{"formula": "ordered BeSn0.5Si0.5P2", "sg": "I-4", "case": "+3% (001) biaxial strain, out-of-plane dimension fixed", "xc": "optB86b-vdW", "elastic strain energy [meV/atom]": 18.88, "mean in-plane stress σ_∥ (positive = tensile) [GPa]": 5.214}